Relaxed structures from a DFT study of bis(ethylcyclopentadienyl)ruthenium adsorbed on β-Si3N4(0001) with 6.0 Cl and 6.0 NH per nm²

They can include metastable forms and reference structures, such as a clean host or a free molecule. Learned potentials proposed many of the starting structures, and made any amorphous part.

A slab (C14Cl9H45N60RuSi45), relaxed in r2SCAN+rVV10 with the first 60 atoms held:
174
Lattice="13.1581 0 0 -6.5791 11.3953 0 0 0 30" pbc="T T F"
H 10.907 0.976 6
H 6.859 1.361 6
H 1.971 1.461 6
H 4.328 4.775 6
H 0.28 5.159 6
H 8.55 5.26 6
H -2.251 8.573 6
H 6.859 8.958 6
H 1.971 9.058 6
H 4.546 1.866 6.36
H -0.657 2.727 6.36
H 9.268 3.005 6.359
H -2.033 5.664 6.36
H 5.922 6.525 6.36
H 2.69 6.803 6.359
H 4.546 9.463 6.36
H -0.657 10.323 6.36
H -3.89 10.602 6.359
N 8.772 0 7.197
Si 10.487 0.212 7.197
Si 7.731 1.378 7.197
Si 1.52 2.207 7.197
N -0.203 2.392 7.197
N 4.609 2.426 7.197
N 8.752 2.779 7.197
N 2.193 3.798 7.197
Si 3.908 4.011 7.197
Si 1.152 5.177 7.197
Si 8.099 6.006 7.197
N -1.97 6.225 7.197
N 6.376 6.19 7.197
N 2.173 6.577 7.197
N -4.386 7.597 7.197
Si -2.672 7.809 7.197
Si 7.731 8.975 7.197
Si 1.52 9.804 7.197
N -0.203 9.989 7.197
N 4.609 10.023 7.197
N -4.406 10.375 7.197
N 4.386 0 8.649
N 10.985 1.02 8.649
N 1.97 1.372 8.649
N 6.782 1.406 8.649
Si 5.059 1.591 8.649
Si -1.152 2.42 8.649
Si 9.251 3.586 8.649
N -2.193 3.798 8.649
N 4.406 4.818 8.649
N 0.203 5.205 8.649
N 8.549 5.171 8.649
Si -1.52 5.39 8.649
Si 5.427 6.218 8.649
Si 2.672 7.384 8.649
N 4.386 7.597 8.649
N -2.173 8.617 8.649
N 1.97 8.969 8.649
N 6.782 9.003 8.649
Si 5.059 9.188 8.649
Si -1.152 10.017 8.649
Si -3.908 11.183 8.649
N 8.772 0 10.104
Si 10.488 0.205 10.098
Si 7.735 1.384 10.099
Si 1.513 2.209 10.098
N -0.214 2.39 10.096
N 4.618 2.417 10.1
N 8.754 2.79 10.097
N 2.193 3.798 10.105
Si 3.91 4.003 10.099
Si 1.157 5.182 10.098
Si 8.091 6.008 10.098
N -1.961 6.218 10.097
N 6.364 6.187 10.098
N 2.177 6.587 10.097
N -4.386 7.597 10.104
Si -2.669 7.803 10.098
Si 7.736 8.981 10.098
Si 1.512 9.806 10.098
N -0.214 9.985 10.098
N 4.617 10.015 10.098
N -4.403 10.387 10.098
N 10.97 1.026 11.549
N 1.982 8.979 11.55
N 4.388 -0.001 11.649
N 1.981 1.383 11.551
N 6.788 1.391 11.553
Si 5.072 1.587 11.562
Si -1.163 2.416 11.552
Si 9.249 3.598 11.555
N -2.194 3.801 11.64
N 4.389 4.822 11.553
N 0.207 5.189 11.55
N 8.56 5.183 11.551
Si -1.509 5.387 11.555
Si 5.418 6.21 11.559
Si 2.67 7.394 11.557
N 4.386 7.596 11.648
N -2.188 8.622 11.55
N 6.787 8.986 11.551
Si 5.07 9.184 11.557
Si -1.158 10.01 11.559
Si -3.908 11.194 11.558
N -0.148 2.403 12.915
N 4.577 2.476 12.93
N 8.73 2.726 12.919
N 6.437 6.19 12.924
N -2.002 6.277 12.921
N 2.143 6.521 12.922
N -0.139 9.989 12.925
N 4.583 10.078 12.922
N -4.434 10.32 12.922
Si 10.468 0.221 12.991
Si 7.74 1.359 12.996
Si 1.529 2.223 12.99
Si 3.885 4.015 12.995
Si 1.156 5.153 12.992
Si 8.115 6.02 12.993
Si -2.694 7.815 12.99
Si 7.736 8.953 12.993
Si 1.54 9.821 12.99
N 8.777 0 13.056
N 2.192 3.796 13.063
N -4.387 7.596 13.06
H 4.606 1.959 13.801
H -0.606 2.656 13.781
H 9.18 2.995 13.784
H -2.005 5.748 13.784
H 5.98 6.456 13.787
H 2.606 6.781 13.784
H 4.583 9.551 13.786
H -0.59 10.279 13.784
H -3.975 10.583 13.785
Cl 10.971 1.097 14.797
Cl 1.993 1.342 14.798
Cl 6.745 1.359 14.796
Cl 4.387 4.898 14.799
Cl 8.624 5.148 14.799
Cl 0.144 5.151 14.798
Cl -2.188 8.69 14.793
Cl 2.065 8.942 14.791
Cl 6.729 8.95 14.8
H -2.66 11.318 16.293
H 0.124 9.794 16.8
H 3.713 2.563 16.856
C 4.53 0.477 16.991
C 4.421 1.872 17.286
H -3.95 9.611 17.321
H -1.358 9.244 17.549
H -4.6 8.012 17.704
C -0.498 9.904 17.697
C -0.984 11.317 17.77
C -4.56 9.052 18.033
H 7.584 9.452 17.984
C 5.421 2.188 18.254
C 6.141 0.991 18.553
H 5.6 3.16 18.686
H 1.164 0.327 18.839
H 0.572 8.4 18.829
C 0.297 9.452 18.915
H 1.219 10.027 19.023
Ru 4.04 0.71 19.087
H 6.957 0.907 19.253
C -3.986 9.163 19.44
H -3.009 8.671 19.485
C 1.957 0.313 19.571
H -0.289 9.584 19.827
C -3.835 10.567 19.936
H -4.631 8.612 20.136
C 2.404 1.436 20.334
H 2.007 2.438 20.279
C -2.903 11.004 20.931
C 3.469 1 21.177
H -2.171 10.377 21.418
H 4.021 1.612 21.874

A slab (C7Cl9H35N60RuSi45), relaxed in r2SCAN+rVV10 with the first 60 atoms held:
157
Lattice="13.1581 0 0 -6.5791 11.3953 0 0 0 30" pbc="T T F"
H 10.907 0.976 6
H 6.859 1.361 6
H 1.971 1.461 6
H 4.328 4.775 6
H 0.28 5.159 6
H 8.55 5.26 6
H -2.251 8.573 6
H 6.859 8.958 6
H 1.971 9.058 6
H 4.546 1.866 6.36
H -0.657 2.727 6.36
H 9.269 3.005 6.359
H -2.033 5.664 6.36
H 5.922 6.525 6.36
H 2.689 6.803 6.359
H 4.546 9.463 6.36
H -0.657 10.323 6.36
H -3.89 10.602 6.359
N 8.772 0 7.197
Si 10.487 0.212 7.197
Si 7.731 1.379 7.197
Si 1.52 2.207 7.197
N -0.203 2.392 7.197
N 4.609 2.426 7.197
N 8.752 2.779 7.197
N 2.193 3.798 7.197
Si 3.908 4.011 7.197
Si 1.152 5.177 7.197
Si 8.099 6.006 7.197
N -1.97 6.225 7.197
N 6.376 6.191 7.197
N 2.173 6.577 7.197
N -4.386 7.597 7.197
Si -2.672 7.809 7.197
Si 7.731 8.975 7.197
Si 1.52 9.804 7.197
N -0.203 9.989 7.197
N 4.609 10.023 7.197
N -4.406 10.375 7.197
N 4.386 0 8.649
N 10.985 1.02 8.649
N 1.97 1.372 8.649
N 6.783 1.406 8.649
Si 5.059 1.591 8.649
Si -1.152 2.42 8.649
Si 9.251 3.586 8.649
N -2.193 3.799 8.649
N 4.406 4.818 8.649
N 0.203 5.205 8.649
N 8.549 5.171 8.649
Si -1.52 5.389 8.649
Si 5.427 6.218 8.649
Si 2.672 7.384 8.649
N 4.386 7.597 8.649
N -2.173 8.617 8.649
N 1.97 8.969 8.649
N 6.782 9.003 8.649
Si 5.059 9.188 8.649
Si -1.152 10.017 8.649
Si -3.908 11.183 8.649
N 8.777 -0.001 10.111
Si 10.503 0.188 10.099
Si 7.743 1.383 10.098
Si 1.508 2.214 10.094
N -0.216 2.392 10.098
N 4.625 2.421 10.099
N 8.756 2.794 10.1
N 2.195 3.8 10.109
Si 3.913 4.004 10.098
Si 1.159 5.185 10.096
Si 8.092 6.008 10.097
N -1.961 6.218 10.099
N 6.369 6.181 10.094
N 2.173 6.587 10.094
N -4.388 7.6 10.112
Si -2.671 7.804 10.097
Si 7.724 8.984 10.099
Si 1.516 9.806 10.097
N -0.212 9.991 10.089
N 4.621 10.002 10.109
N -4.405 10.388 10.095
N 1.976 1.39 11.55
Si 5.416 6.219 11.548
Si 2.679 7.396 11.549
N -2.185 8.628 11.548
N 1.967 8.971 11.549
Si -1.16 10.024 11.541
Si -3.9 11.209 11.539
N 4.39 0.014 11.629
N 10.971 1.017 11.554
N 6.804 1.397 11.559
Si 5.087 1.595 11.558
Si -1.169 2.404 11.555
Si 9.252 3.598 11.56
N 4.401 4.815 11.553
N 0.212 5.194 11.554
N 8.56 5.185 11.557
Si -1.506 5.387 11.556
N 4.385 7.585 11.615
N 6.78 8.995 11.553
Si 5.041 9.199 11.642
N -2.19 3.801 11.652
Si 10.512 0.082 12.948
N -0.142 2.414 12.918
N 4.585 2.476 12.929
N 8.738 2.724 12.932
N 6.435 6.214 12.92
N -1.999 6.283 12.922
N 2.166 6.515 12.916
Si 7.76 8.979 12.949
N -0.141 10.043 12.894
N -4.409 10.338 12.908
Si 7.769 1.343 12.994
Si 1.534 2.228 12.987
Si 3.894 4.015 12.992
Si 1.169 5.159 12.987
Si 8.111 6.035 12.988
Si -2.684 7.824 12.987
Si 1.534 9.817 12.987
N 4.57 9.976 13.035
N 2.2 3.797 13.076
N -4.381 7.61 13.072
N 2.221 11.382 13.1
H 4.585 1.944 13.79
H -0.578 2.765 13.761
H 9.206 2.987 13.789
H -2.01 5.753 13.784
H 5.974 6.517 13.769
H 2.657 6.765 13.765
H -0.597 10.292 13.761
H -3.929 10.576 13.765
Cl 11.125 0.996 14.791
Cl 2.024 1.341 14.803
Cl 6.749 1.358 14.81
Cl 4.402 4.897 14.804
Cl 0.149 5.154 14.8
Cl 8.62 5.161 14.803
Cl -2.172 8.708 14.791
Cl 1.801 8.86 14.791
Cl 6.865 8.998 14.851
Ru 4.9 10.124 15.861
H 3.276 7.975 16.836
H -0.39 1.677 17.006
H 2.363 10.518 17.144
C 3.853 8.828 17.156
C 3.371 10.174 17.319
H 10.238 1.526 17.436
H 5.889 7.944 17.432
C 5.241 8.807 17.477
C 4.471 10.991 17.746
C 5.633 10.147 17.817
C -0.842 1.783 17.994
C 10.982 1.05 18.08
H 6.632 10.468 18.074
H -0.978 2.847 18.189
H -0.132 1.401 18.729
H 10.587 1.13 19.101

A slab (C7Cl9H35N60RuSi45), relaxed in r2SCAN+rVV10 with the first 60 atoms held:
157
Lattice="13.1581 0 0 -6.5791 11.3953 0 0 0 30" pbc="T T F"
H 10.907 0.976 6
H 6.859 1.361 6
H 1.971 1.461 6
H 4.328 4.775 6
H 0.28 5.159 6
H 8.55 5.26 6
H -2.251 8.573 6
H 6.859 8.958 6
H 1.971 9.058 6
H 4.546 1.866 6.36
H -0.657 2.727 6.36
H 9.269 3.005 6.359
H -2.033 5.664 6.36
H 5.922 6.525 6.36
H 2.689 6.803 6.359
H 4.546 9.463 6.36
H -0.657 10.323 6.36
H -3.89 10.602 6.359
N 8.772 0 7.197
Si 10.487 0.212 7.197
Si 7.731 1.379 7.197
Si 1.52 2.207 7.197
N -0.203 2.392 7.197
N 4.609 2.426 7.197
N 8.752 2.779 7.197
N 2.193 3.798 7.197
Si 3.908 4.011 7.197
Si 1.152 5.177 7.197
Si 8.099 6.006 7.197
N -1.97 6.225 7.197
N 6.376 6.191 7.197
N 2.173 6.577 7.197
N -4.386 7.597 7.197
Si -2.672 7.809 7.197
Si 7.731 8.975 7.197
Si 1.52 9.804 7.197
N -0.203 9.989 7.197
N 4.609 10.023 7.197
N -4.406 10.375 7.197
N 4.386 0 8.649
N 10.985 1.02 8.649
N 1.97 1.372 8.649
N 6.783 1.406 8.649
Si 5.059 1.591 8.649
Si -1.152 2.42 8.649
Si 9.251 3.586 8.649
N -2.193 3.799 8.649
N 4.406 4.818 8.649
N 0.203 5.205 8.649
N 8.549 5.171 8.649
Si -1.52 5.389 8.649
Si 5.427 6.218 8.649
Si 2.672 7.384 8.649
N 4.386 7.597 8.649
N -2.173 8.617 8.649
N 1.97 8.969 8.649
N 6.782 9.003 8.649
Si 5.059 9.188 8.649
Si -1.152 10.017 8.649
Si -3.908 11.183 8.649
N 8.778 -0.001 10.112
Si 10.504 0.188 10.1
Si 7.744 1.383 10.098
Si 1.508 2.214 10.094
N -0.217 2.392 10.098
N 4.626 2.422 10.099
N 8.756 2.794 10.1
N 2.195 3.8 10.108
Si 3.914 4.004 10.098
Si 1.159 5.185 10.096
Si 8.092 6.008 10.097
N -1.962 6.218 10.099
N 6.369 6.181 10.094
N 2.173 6.587 10.093
N -4.388 7.6 10.112
Si -2.671 7.804 10.096
Si 7.724 8.984 10.099
Si 1.516 9.806 10.096
N -0.212 9.991 10.088
N 4.621 10.001 10.111
N -4.405 10.388 10.095
N 1.976 1.39 11.549
Si 5.417 6.219 11.548
Si 2.68 7.396 11.548
N -2.184 8.629 11.547
N 1.966 8.97 11.548
Si -1.162 10.026 11.539
Si -3.901 11.21 11.538
N 4.389 0.016 11.626
N 10.972 1.014 11.556
N 6.805 1.397 11.56
Si 5.088 1.595 11.557
Si -1.168 2.403 11.556
Si 9.252 3.597 11.561
N 4.403 4.815 11.553
N 0.212 5.195 11.553
N 8.56 5.184 11.557
Si -1.505 5.386 11.556
N 4.385 7.585 11.616
N 6.781 8.996 11.555
Si 5.042 9.199 11.646
N -2.19 3.8 11.653
N -0.139 2.417 12.917
N 4.587 2.477 12.929
N 8.74 2.721 12.931
N 6.436 6.215 12.921
N -1.999 6.282 12.921
N 2.171 6.51 12.913
Si 7.763 8.98 12.949
N -0.144 10.053 12.889
N -4.406 10.338 12.907
Si 10.513 0.083 12.954
Si 7.769 1.34 12.995
Si 1.536 2.228 12.987
Si 3.896 4.016 12.991
Si 1.171 5.158 12.986
Si 8.112 6.035 12.987
Si -2.683 7.824 12.986
Si 1.53 9.815 12.986
N 4.57 9.974 13.044
N 2.202 3.797 13.076
N -4.38 7.61 13.072
N 2.222 11.378 13.106
H 4.583 1.943 13.789
H -0.574 2.77 13.759
H 9.208 2.983 13.789
H -2.009 5.753 13.784
H 5.976 6.517 13.77
H 2.666 6.757 13.76
H -0.601 10.293 13.758
H -3.927 10.578 13.764
Cl 11.136 1.005 14.786
Cl 2.033 1.341 14.8
Cl 6.752 1.359 14.813
Cl 4.405 4.897 14.804
Cl 0.151 5.158 14.798
Cl 8.621 5.16 14.802
Cl -2.169 8.709 14.79
Cl 1.763 8.832 14.777
Cl 6.873 9.002 14.852
Ru 4.88 10.103 15.822
H 3.317 7.895 16.772
H 2.296 10.405 17.046
C 3.852 8.773 17.099
C 3.312 10.1 17.245
H 5.914 7.974 17.431
H 10.009 1.455 17.451
C 5.231 8.811 17.456
H 11.743 1.534 17.722
C 4.368 10.962 17.685
C 5.561 10.168 17.796
C 10.829 1.014 18.022
H 6.536 10.537 18.083
C 10.587 1.21 19.521
H 9.665 0.717 19.835
H 10.503 2.271 19.759
H 11.407 0.794 20.108

A slab (C14Cl9H45N60RuSi45), relaxed in r2SCAN+rVV10 with the first 60 atoms held:
174
Lattice="13.1581 0 0 -6.5791 11.3953 0 0 0 30" pbc="T T F"
H 10.907 0.976 6
H 6.859 1.361 6
H 1.971 1.461 6
H 4.328 4.775 6
H 0.28 5.159 6
H 8.55 5.26 6
H -2.251 8.573 6
H 6.859 8.958 6
H 1.971 9.058 6
H 4.546 1.866 6.36
H -0.657 2.727 6.36
H 9.269 3.005 6.359
H -2.033 5.664 6.36
H 5.922 6.525 6.36
H 2.689 6.803 6.359
H 4.546 9.463 6.36
H -0.657 10.323 6.36
H -3.89 10.602 6.359
N 8.772 0 7.197
Si 10.487 0.212 7.197
Si 7.731 1.379 7.197
Si 1.52 2.207 7.197
N -0.203 2.392 7.197
N 4.609 2.426 7.197
N 8.752 2.779 7.197
N 2.193 3.798 7.197
Si 3.908 4.011 7.197
Si 1.152 5.177 7.197
Si 8.099 6.006 7.197
N -1.97 6.225 7.197
N 6.376 6.191 7.197
N 2.173 6.577 7.197
N -4.386 7.597 7.197
Si -2.672 7.809 7.197
Si 7.731 8.975 7.197
Si 1.52 9.804 7.197
N -0.203 9.989 7.197
N 4.609 10.023 7.197
N -4.406 10.375 7.197
N 4.386 0 8.649
N 10.985 1.02 8.649
N 1.97 1.372 8.649
N 6.783 1.406 8.649
Si 5.059 1.591 8.649
Si -1.152 2.42 8.649
Si 9.251 3.586 8.649
N -2.193 3.799 8.649
N 4.406 4.818 8.649
N 0.203 5.205 8.649
N 8.549 5.171 8.649
Si -1.52 5.389 8.649
Si 5.427 6.218 8.649
Si 2.672 7.384 8.649
N 4.386 7.597 8.649
N -2.173 8.617 8.649
N 1.97 8.969 8.649
N 6.782 9.003 8.649
Si 5.059 9.188 8.649
Si -1.152 10.017 8.649
Si -3.908 11.183 8.649
N 8.772 0 10.103
Si 10.489 0.205 10.098
Si 7.736 1.384 10.098
Si 1.513 2.209 10.098
N -0.215 2.389 10.098
N 4.617 2.419 10.097
N 8.755 2.79 10.098
N 2.193 3.798 10.105
Si 3.91 4.004 10.099
Si 1.157 5.182 10.098
Si 8.091 6.008 10.099
N -1.961 6.217 10.098
N 6.364 6.187 10.099
N 2.177 6.587 10.097
N -4.386 7.597 10.105
Si -2.67 7.802 10.098
Si 7.736 8.98 10.098
Si 1.513 9.807 10.095
N -0.214 9.986 10.096
N 4.619 10.015 10.098
N -4.404 10.386 10.097
N 6.786 1.389 11.549
N 1.983 8.98 11.545
N 4.385 -0.001 11.641
N 10.968 1.026 11.55
N 1.981 1.383 11.55
Si 5.069 1.585 11.555
Si -1.16 2.413 11.558
Si 9.248 3.598 11.558
N -2.193 3.799 11.648
N 4.391 4.822 11.552
N 0.207 5.189 11.552
N 8.562 5.183 11.552
Si -1.509 5.386 11.558
Si 5.419 6.21 11.56
Si 2.67 7.395 11.557
N 4.386 7.597 11.649
N -2.189 8.621 11.55
N 6.787 8.987 11.552
Si 5.07 9.184 11.559
Si -1.162 10.01 11.554
Si -3.909 11.194 11.555
N -0.143 2.391 12.924
N 4.576 2.473 12.92
N 8.719 2.727 12.923
N 6.437 6.192 12.925
N -2 6.278 12.923
N 2.146 6.522 12.922
N -0.143 9.993 12.917
N 4.581 10.078 12.924
N -4.431 10.322 12.92
Si 10.464 0.22 12.992
Si 7.735 1.356 12.991
Si 1.536 2.221 12.993
Si 3.888 4.013 12.994
Si 1.159 5.154 12.993
Si 8.116 6.022 12.995
Si -2.692 7.817 12.993
Si 7.739 8.955 12.994
Si 1.535 9.82 12.984
N 8.772 0.001 13.054
N 2.193 3.796 13.059
N -4.385 7.598 13.062
H 4.58 1.946 13.784
H -0.6 2.655 13.787
H 9.173 2.992 13.788
H -2.004 5.749 13.786
H 5.976 6.433 13.794
H 2.613 6.777 13.784
H 4.575 9.552 13.789
H -0.599 10.247 13.784
H -3.976 10.589 13.784
Cl 10.958 1.097 14.8
Cl 2.043 1.348 14.799
Cl 6.728 1.345 14.8
Cl 4.389 4.877 14.797
Cl 8.624 5.149 14.8
Cl 0.15 5.154 14.802
Cl -2.183 8.693 14.797
Cl 2.046 8.951 14.777
Cl 6.739 8.971 14.804
H 4.492 7.743 15.961
H 2.036 6.934 16.759
H -0.037 10.225 16.93
H 2.283 10.899 16.862
C 4.216 7.432 16.956
C 2.917 7.014 17.379
H 0.293 8.561 17.401
H 4.832 11.251 17.638
C -0.173 9.492 17.728
H -1.244 9.321 17.844
C 2.67 10.709 17.851
C 5.091 7.358 18.082
H 6.141 7.607 18.086
C 4.023 10.902 18.263
H 1.582 4.339 18.369
Ru 3.504 8.794 18.5
C 2.974 6.69 18.771
C 0.443 9.974 19.035
C 1.916 10.231 18.973
C 4.325 6.901 19.198
H 0.914 6.587 19.272
H -0.057 10.9 19.348
C 1.755 4.602 19.415
C 1.855 6.121 19.58
C 4.12 10.544 19.641
H 2.68 4.117 19.73
H 0.251 9.245 19.828
H 0.935 4.194 20.008
C 2.823 10.132 20.076
H 4.696 6.743 20.201
H 5.013 10.576 20.246
H 2.002 6.375 20.633
H 2.562 9.8 21.07
